Calculated properties

## lead cadmium telluride PbCdTe2 (space group R-3m), Cl_Te, 1 out of 14
PBE results
substitution energy: -0.96 eV

## In4Se3S (space group P3m1), Ga substituting for In (site 2 of 4), 1 in 16
PET-OMat-S+D3(BJ) (machine-learned potential) results
substitution energy: -0.07 eV